At the r²SCAN level, BiC2STi4 in #187 shows a field gradient Vzz (C) of 0.32 ×10²¹ V/m², a field gradient's asymmetry (C) of 0.00, a field gradient Vzz (Bi) of -60.8 ×10²¹ V/m², a field gradient's asymmetry (Bi) of 0.00, a quadrupole coupling size (Bi) of 621 MHz and a highest NQR line (Bi) of 103 MHz. At the r2SCAN+rVV10 level, Mg2Al2Se4S in P-3m1 shows a shear modulus of 22.6 GPa, a Young's modulus of 57.2 GPa, a Poisson ratio of 0.27, a density of 3.70 g/cm³, a hydrostatic bulk modulus of 38.0 GPa and a universal anisotropy index of 1.5. At the r2SCAN+rVV10 level, the 121Sb Mössbauer spectrum of Yb3SbIBr2 in P4/mmm shows an isomer shift against InSb (Sb) of 1.88 mm/s, a quadrupole coupling (Sb) of 1.17 mm/s, a field gradient Vzz (Sb) of -2.68 ×10²¹ V/m² and a field gradient's asymmetry (Sb) of 0.00. According to r²SCAN, Ni12RhGe3 in P4/mmm has a volume of 11.2 Å³/atom. At the r2SCAN+U level, CrMoO6U in #163 shows a mean Bader basin volume (Cr) of 7.7 Å³, a mean Bader basin volume (U) of 14.2 Å³, a mean Bader basin volume (Mo) of 12.7 Å³ and a mean Bader basin volume (O) of 12.2 Å³. According to r2SCAN+U, Fe3Li2O8Sb in #186 has a nearest neighbours (Li–O) of 1.80 Å, a nearest neighbours (Fe–O) of 1.95 Å and a nearest neighbours (Sb–O) of 1.99 Å. According to r²SCAN, AlNiPt2 in #123 has a field gradient Vzz (Ni) of 1.29 ×10²¹ V/m², a field gradient's asymmetry (Ni) of 0.00, a quadrupole coupling size (Ni) of 5.05 MHz, a highest NQR line (Ni) of 2.52 MHz, a field gradient Vzz (Al) of -0.20 ×10²¹ V/m² and a field gradient's asymmetry (Al) of 0.00. According to r²SCAN, SrBiO2F in P21/m has an electrons per atom (filled shells, Bi 6s) of 1.6, a band centre from the valence band top (filled shells, Bi 6s) of -8.29 eV, an electrons per atom (filled shells, Bi 6p) of 1.5, a band centre from the valence band top (filled shells, Bi 6p) of -3.05 eV, an electrons per atom (filled shells, O 2p) of 5.1 and a band centre from the valence band top (filled shells, O 2p) of -1.92 eV. According to r²SCAN, GeNiZr in #186 has a nearest neighbours (Ni–Ge) of 2.45 Å and a nearest neighbours (Zr–Ni) of 2.60 Å. At the r²SCAN level, Ge4Rh4Sr3 in #217 shows an interband ε2 (0.5 eV) of 77, an interband ε2 (0.75 eV) of 42, an interband ε2 (1 eV) of 39, an interband ε2 (1.25 eV) of 21, an interband ε2 (1.5 eV) of 14 and an interband ε2 (2 eV) of 12. At the r²SCAN level, Ba3O12Sn4Sr in #47 shows a gap slope with pressure of 81.5 meV/GPa, a theoretical gap slope with log volume of -13.1 eV and a hydrostatic bulk modulus of 160 GPa. According to r²SCAN, Cr3NiRh4 in #139 has a field gradient Vzz (Ni) of -0.87 ×10²¹ V/m², a field gradient's asymmetry (Ni) of 0.00, a quadrupole coupling size (Ni) of 3.42 MHz, a highest NQR line (Ni) of 1.71 MHz, a field gradient Vzz (Rh) of 2.63 ×10²¹ V/m² and a field gradient's asymmetry (Rh) of 0.78. At the r²SCAN level, NbPd2Cu in I4/mmm shows a bulk modulus of 204 GPa. According to r2SCAN shifted to the HSE06 gap, LN in #99 has a refractive index at long wavelengths of 2.02, an electronic permittivity of 4.07, a refractive index at 589 nm of 2.07, a birefringence at long wavelengths of 0.015, a birefringence at 589 nm of 0.005 and a Abbe number of 26. As measured, LiNbO3 (R3c) has a refractive index of 2.29 (at 633 nm, zero field), an electronic permittivity of 4.5 (single crystal, at 1060 nm, square of refractive index at 1.06 um) and a size of the birefringence of 0.09 (single crystal, at 589 nm). According to r2SCAN+rVV10, Ba4I4Si in #12 has a mean electron effective mass of 0.48 m_e. According to r2SCAN+U, CuMg4O5 in I4/mmm has a nearest neighbours (Mg–O) of 2.01 Å and a nearest neighbours (Cu–O) of 2.04 Å.